First-principles data

CuSi$_{2}$ [I4/mcm, #140]
functional: PET-OMat-S (machine-learned potential)
lowest zone-centre optic mode frequency (negative when imaginary): 39.33 cm^-1

Na$_{2}$TaNbO$_{6}$ [C2, #5]
functional: DFT (PBE)
ΔH$_{f}$: -2.56 eV atom⁻¹

Ti$_{3}$Nb$_{2}$Al$_{11}$ [P4mm, #99]
functional: r2SCAN meta-GGA
N(E) within ~0.4 eV of E$_{F}$: 0.365 states/eV per atom

cubic perovskite barium titanate, -2.4% uniaxial strain along [111]
functional: DFT (PBEsol)
a-axis length: 3.953 Å
volumetric mass density: 6.273 g/cc
average nearest-neighbor distance: 2.135 Å
distance from titanium to the closest atom in its first coordination shell: 1.976 Å
d$_{max}$ from Ti to its first coordination shell: 1.976 Å
mean strain normal to the load axis: 0.545 %
lab value: unstrained BaTiO3 (cubic, Pm-3m): density 6.02 g/cm³; unstrained BaTiO3 (perovskite, Pm-3m): a = 4.012 Å